Computed values

When a defect pair of an aluminum monovacancy and a carbon substitutional on nitrogen (VAl–CN) in AlN (total magnetic moment 1 μB for q = +1 and 0 μB for q = 0, metastable configuration at q = +1) is calculated with HISS (remark: it has rearranged away from the named sites; one charge is never the lowest (negative U); the same atoms are lower as another defect), the generalized coordinate change ΔQ, charge states +1/0 is 1.83 amu^½ Å and the maximum displacement of any atom between the q = +1 and q = 0 geometries is 0.19 Å.
We ran DFT (r2SCAN) on a single H trapped at an O vacancy in amorphous In–Sc–O with an In:Sc cation ratio of 5:1 (remark: a learned potential made the glass; not checked against measurements; in r2SCAN it would probably ionise first at some sites) and found that its σ of the lowest single-hop energy barrier over sites, metal-bound H → hydroxyl, charge +1 is 0.36 eV.
When a titanium monovacancy (VTi) in anatase TiO₂ (space group I4₁/amd) (total magnetic moment 2 μB for q = 0 and 1 μB for q = -1, metastable configuration at q = -1) is calculated with DD-r2SCAN (remark: one charge is never the lowest (negative U); such values missed their lab check), the vertical optical transition energy for electron ionization at q = -1 is 3.27 eV.
When Tl-substituted 4H-SiC (P63mc, dopant concentration 7.6×10²⁰ cm⁻³, 1.56% of C positions) (uncharged dopants in a regular array, each on a hexagonal site next to 4 silicon atoms, r2SCAN lattice as before doping, 3m symmetry at the dopant, SOC ignored) is calculated with DFT (r2SCAN) (remark: not checked against measurements; another form is close in energy, and other methods may prefer it), the computed ⟨EIB⟩ − EV of the lowest minority-spin gap impurity band is 1.30 eV, the computed lower band edge of the lowest impurity band in the minority-spin channel inside the gap, above the valence-band top is 1.25 eV, the computed upper band edge of the lowest minority-channel dopant band within the bandgap, referenced to the VBM is 1.34 eV, the fractional occupancy of the lowest in-gap impurity band in the minority spin channel is 100 %, the fraction on Tl of the lowest minority-spin impurity band in the gap is 30 % and the contribution from atoms neighbouring the Tl impurity to the lowest-lying minority-spin defect band in the gap is 26 %.
When an O atom (neighbours Zn at 1.96 Å (which has 4 O), Zn at 1.96 Å (4 O), Zn at 2.01 Å (4 O), Zn at 2.02 Å (4 O)) in a-GaZnO (Ga:Zn = 1:5) (defect-free, melt-quenched sample 7, broadened by 1 eV, energy scale aligned to the experimental peak of ZnO) is calculated with LAK with a full core hole on r2SCAN geometries (remark: not checked against measurements; a learned potential made the glass), the O K-edge XAS peak cross-section (1st of 3 peaks) is 0.86 Mb, the σ_peak (O K-edge, 2nd of 3 peaks) is 0.84 Mb and the O K-edge XAS peak height (absolute cross section, 3rd of 3 peaks) is 0.48 Mb.
We ran DFT (r2SCAN) on an In atom (bonded to 6 O; 3.84 Å from the defect) at interstitial H (charge +1; as a hydroxyl; nearest metals In at 2.6 Å, Ga at 2.7 Å, In at 2.7 Å, In at 3.3 Å and In at 3.4 Å) in amorphous phase of In-Ga-Zn-O with 10:1:1 cation stoichiometry (remark: not checked against measurements; a learned potential made the glass; includes a lasting rearrangement of the glass; without the cell's charged background, about 0.2 eV higher per unit of positive charge; with the core hole its sign may differ) and found that its initial-state In 1s core-level binding energy shift relative to the In average in the defect-free film is -0.36 eV and its initial-state chemical shift of the In 1s XPS binding energy from the same atom's defect-free value is 0.05 eV.
We ran optB88-vdW on rev-vdW-DF2 geometries on an ordered monolayer of the phosphonic acid C18H39O3P (R-PO(OH)2 → RPO3* + H2, R = octadecyl) on unmodified platinum (111) (molecules packed at 5 per nm², 1 to a cell) (remark: not checked against measurements) and found that its ΔE_rxn per molecule (vs uncoated surface + gas, negative if favourable) is -1.88 eV.
We ran DFT (r2SCAN) on a defect pair of the fluorine interstitial and a boron substitutional on carbon (Fᵢ–B_C) in 4H-SiC (4H host, defect with charge +2 and Cs point-group symmetry) and found that its B-F bond distance at the defect site is 1.401 Å and its total spin moment m_spin is 0 μB.
We ran r2SCAN+rVV10//rev-vdW-DF2 on Al(CH₃)₃ adsorbed on the (100) facet of NiAl with Al as the terminating layer (remark: the same calculation in rev-vdW-DF2 missed its lab check on binding energies; some starts fell apart, so it may be short-lived) and found that its harmonic-oscillator adsorption free energy at 10 Pa, 200 °C is -0.29 eV, its harmonic-oscillator adsorption free energy at 10 Pa, 300 °C is 0.00 eV and its harmonic-oscillator adsorption free energy at 10 Pa, 400 °C is 0.28 eV.
When wurtzite-type ZnS with magnesium substituted on 25% of the cation sites (fully relaxed, single Zn₃₆Mg₁₂S₄₈ SQS) is calculated with r2SCAN+rVV10, the effective CN of Zn is 4.0, the average bond distance of Zn to its bonded neighbors is 2.334 Å, the effective CN of Mg is 4.0, the average bond distance of Mg to its bonded neighbors is 2.424 Å, the effective CN of S is 4.0 and the average bond distance of S to its bonded neighbors is 2.353 Å.
When a defect pair of an aluminum monovacancy and the oxygen interstitial (V_Al–Oᵢ) in CaAl₄ (space group I4/mmm) (one Al removed from the 4d site) is calculated with RPBE + defect scattering theory (remark: not checked against measurements), the direction-averaged residual resistivity per atomic percent in the dilute limit is 33.5 μΩ cm per at.%.
We ran harmonic transition-state theory on r2SCAN+rVV10//rev-vdW-DF2 on the reaction BH3* → BH2* + H* on Ir(111) precovered with 7.8 Cl per nm² (1.03 nm² cell) (remark: the same calculation in rev-vdW-DF2 missed its lab check on clean surfaces' barriers; the search may have missed a lower arrangement of the layer; any barrier to entering the layer is left out; the saddle is mainly another motion than the bond's breaking; further bonds break past the saddle) and found that its common logarithm of the reaction probability per surface collision from the gas phase at 300 °C, layer blocking not included is 0.0.